DFT results

HfZrMo4O16 (C2), -1% isotropic strain within the (001) plane by PBEsol → electron band mass 1.60 m_0
Fr8ZrTiTe8 (Amm2) by r2SCAN (remark: doubtful) → electron band mass 2.91 m_0
As2S2Se (R3m), +1% biaxial strain in the (0001) plane, other dimensions held by HSE06+D3 → electron band mass 0.19 m_0
SiC (P3m1), -2% uniaxial strain along [1-100] by mBJ → electron band mass 0.40 m_0 [observed: unstrained SiC (phase not stated): electron mass 0.6 m_e]